1. Mg2La2Te5 (R-3m, no. 166): r²SCAN+rVV10 formation energy -1.39 eV/atom
2. RuCrTe3 (P2/m, no. 10): r²SCAN+rVV10 magnetic moment 0.60 μB/atom
3. RbSbO3 (R-3, no. 148): r²SCAN magnetic moment 0.00 μB/atom
4. WNbSrO6 (P21/m, no. 11): r²SCAN volume 13.0 Å³/atom
5. ScTm3S6 (Ia-3, no. 206): r²SCAN (remark: 4f levels left out) computed band gap 2.56 eV
6. VO (P63/mmc, no. 194): r²SCAN largest atomic moment 1.97 μB
7. W4TiSi3(411) slab (I4/mcm, no. 140): r²SCAN work function 4.28 eV
8. MoMn3N4 (Pmn21, no. 31): r²SCAN density 5.27 g/cm³, energy above competing phases 32 meV/atom, cohesive energy 4.89 eV/atom
9. Co4CrTi3Si4 (Pm, no. 6): GGA-PBEsol shear modulus 114 GPa, Young's modulus 286 GPa
10. IrCaO3F (Pn-3, no. 201): r²SCAN largest atomic moment 0.43 μB, magnetisation 0.00 T, size of the spin polarisation at Fermi level 0.00 %, lead of parallel spins over the best other order -13 meV per magnetic atom
11. Tc2SrRb2O5F2 (I4/mmm, no. 139): HSE computed band gap 2.63 eV
12. IrBi4O9 (R-3c, no. 167): r²SCAN formation energy -1.10 eV/atom
13. MoVF8 (P-1, no. 2): r²SCAN+U+rVV10 computed band gap 1.51 eV
14. A15 AlV3: GGA-PBEsol computed band gap 0.00 eV [expt.: band gap 0 eV (A15, a metal, no gap)]
15. WFeBa3N5 (P-1, no. 2): r²SCAN volume 20.3 Å³/atom
16. Ag2ZnCoS3 (Cc): r²SCAN+rVV10 formation energy -0.34 eV/atom
17. Ta3C2 (R-3m, no. 166): r²SCAN density 14.81 g/cm³, energy above competing phases 3 meV/atom, cohesive energy 8.53 eV/atom, states at Fermi level 0.24 per eV per atom
18. Nb6Ta2Ge (R-3, no. 148): r²SCAN formation energy -0.08 eV/atom
19. Cs5GeO3N2H3 (C2/m, no. 12): r²SCAN computed band gap 2.28 eV
20. MnSc3C4 (Immm, no. 71): r²SCAN shear modulus 133 GPa, Young's modulus 315 GPa
21. CrIn2Te6 (P-1, no. 2): r²SCAN+rVV10 volume 29.9 Å³/atom
22. ZrFeF6 (P-1, no. 2): r²SCAN+U bulk modulus 9 GPa
23. Bi3Ag3NiSc (Pmm2, no. 25): r²SCAN+rVV10 magnetic moment 0.00 μB/atom
24. LiCuTe (F-43m), (111) surface: r²SCAN+rVV10 (remark: may be polar) surface energy 0.79 J/m2